Within rigid-ion Morse (force field), inverse spinel magnesium orthostannate (Imma) (+1.5% shear strain between [010] and [001]) is found to have a strain-induced change in total energy of 0.734 meV atom⁻¹ and a shear stress of 1.348 GPa.
antifluorite magnesium plumbide (-1% uniaxial strain along [110]) was studied in r2SCAN+D3(BJ), where its strain-induced change in total energy equals 0.666 meV atom⁻¹ and its uniaxial tensile stress (negative in compression) equals -0.797 GPa.
Rb$_{2}$AgInBr$_{6}$ (Fm$\bar{3}$m) (+1.2% biaxial strain in the (001) plane) was studied in PET-OMat-S (machine-learned potential), where its strain-induced change in total energy equals 1.001 meV atom⁻¹ and its average in-plane stress (σ$_{xx}$ + σ$_{yy}$)/2 (tensile > 0) equals 0.351 GPa.
IrAl$_{5}$ (R$\bar{3}$c) (+1.6% biaxial strain in the (0001) plane) was studied in PET-OMat-S (machine-learned potential), where its strain-induced change in total energy equals 4.262 meV atom⁻¹ and its average in-plane stress (σ$_{xx}$ + σ$_{yy}$)/2 (tensile > 0) equals 2.580 GPa.
Within rev-vdW-DF2, W$_{2}$Se$_{3}$Te (P3m1) (+2.4% uniaxial strain along [1-100], other dimensions held) is found to have a strain-induced change in total energy of 6.398 meV atom⁻¹ and a uniaxial tensile stress (negative in compression) of 3.902 GPa.
Within PBEsol, TiGeSi$_{2}$N$_{4}$O$_{2}$ (P1) (-1.2% uniaxial strain along [010]) is found to have a strain-induced change in total energy of 1.012 meV atom⁻¹ and a uniaxial tensile stress (negative in compression) of -1.893 GPa.
Within r2SCAN, InGaPAs (P3m1) (-2.4% biaxial strain in the (0001) plane, other dimensions held) is found to have a strain-induced change in total energy of 15.14 meV atom⁻¹ and an average in-plane stress (σ$_{xx}$ + σ$_{yy}$)/2 (tensile > 0) of -4.331 GPa.
Ga2InP3 (P3m1) (-2.25% biaxial strain in the (0001) plane) was studied in PET-OMAD-S (machine-learned potential), where its strain-induced change in total energy equals 10.95 meV atom⁻¹ and its average in-plane stress (σ$_{xx}$ + σ$_{yy}$)/2 (tensile > 0) equals -3.686 GPa.
Within GFN1-xTB (tight binding), gallium(III) arsenide (-0.8% uniaxial strain along [110]) is found to have a strain-induced change in total energy of 0.385 meV atom⁻¹ and a uniaxial tensile stress (negative in compression) of -0.639 GPa.
Within PBE, Pb2ZrTiO6 (I4mm) (+2.4% uniaxial strain along [001]) is found to have a strain-induced change in total energy of 0.218 meV atom⁻¹ and a uniaxial tensile stress (negative in compression) of 0.164 GPa.
Within PBE, Zn$_{3}$STe$_{2}$ (Cm) (+3% biaxial strain in the (010) plane) is found to have a strain-induced change in total energy of 13.04 meV atom⁻¹ and an average in-plane stress (σ$_{xx}$ + σ$_{yy}$)/2 (tensile > 0) of 2.787 GPa.
Ag5CuGaSn (Pmm2) (+0.75% uniaxial strain along [100]) was studied in CHGNet 0.3.0 (machine-learned potential), where its strain-induced change in total energy equals 0.078 meV atom⁻¹ and its uniaxial tensile stress (negative in compression) equals 0.175 GPa.